DFT results

Co interstitial in a-GeS2, charge +3, mean over cells' lowest sites
functional: r2SCAN meta-GGA
remark: this method missed its lab check; a learned potential made the glass; the guest binds to a flaw of the glass in some cells; charge or spin leaves the guest in some cells
d_NN of Co: 2.32 Å

Si (Fd-3m), Co_Si at the 30° Shockley partial, Burgers vector 1/6⟨112⟩, line along ⟨110⟩, glide plane (111), core structure: glide set, with its core atoms paired along the line, one defect per 15.4 Å of line
functional: r2SCAN meta-GGA
Co nearest-neighbour distance at the dislocation core (q = -1): 2.28 Å
q_Löwdin(Co) at the dislocation core, defect charge q = -1: 0.62 e
m_Hirshfeld(Co) at the dislocation core, q = -1: 1.51 μB
core-centre distance of the minimum-energy site, charge -1: 1.8 Å
excess Voronoi volume, in the undecorated dislocation core, of the lowest-energy site for defect charge -1: 8.3 %

interstitial Co atom in Si-rich hydrogenated amorphous silicon nitride (a-SiN:H) containing 13 at.% H, charge -1, mean over cells' lowest sites
functional: r2SCAN meta-GGA
remark: this method missed its lab check; the glass is a bond-switching model
d_NN of Co: 1.68 Å